Within HSE06+D3, AsF6NS2 in C2/m is found to have a mean atomic volume of 16 Å³ per atom. AlIr3 in I4/mcm (at 5 GPa) was studied in LAK, where its mean atomic volume equals 14 Å³ per atom. Mn3RhTi4 in P4/mmm (-4.5% uniaxial strain along [110]) was studied in r²SCAN, where its mean atomic volume equals 13 Å³ per atom. Within r²SCAN, Mo9Ta3W4 in Pm-3m (+1.6% biaxial strain in the (110) plane) is found to have a mean atomic volume of 16 Å³ per atom. YbH4As2 in I41/amd was studied in MACE-MPA-0 (machine-learned potential), where its mean atomic volume equals 17 Å³ per atom. Within BEEF-vdW, LuNaTe2 in P63/mmc is found to have a mean atomic volume of 32 Å³ per atom. Within PET-OMAD-S+D3(BJ) (machine-learned potential), La3S7Ta in Cmcm (+2% biaxial strain in the (001) plane) is found to have a mean atomic volume of 23 Å³ per atom. YAu4Ag2 in I4/mmm (-2% biaxial strain in the (001) plane) was studied in PET-MAD-S 1.6 (machine-learned potential), where its mean atomic volume equals 19 Å³ per atom. Within GGA-PBEsol, Ag2GaInPt4 in P4/mmm is found to have a mean atomic volume of 16 Å³ per atom. Cd4SSe3TeZn in C2 (+0.8% uniaxial strain along [010]) was studied in Stillinger-Weber (force field), where its mean atomic volume equals 27 Å³ per atom. CsFeSb in P4/nmm was studied in GGA-PBEsol, where its mean atomic volume equals 36 Å³ per atom. Rh2NiPtAl4 in Amm2 (at 10 GPa) was studied in r²SCAN, where its mean atomic volume equals 13 Å³ per atom.